Calculated properties

- Ga4Au3Ca2 (space group Cmce): DFT-r2SCAN width of the hyperbolic region 0.00 eV, mean imaginary part of the interband dielectric function from 800 to 2500 nm 57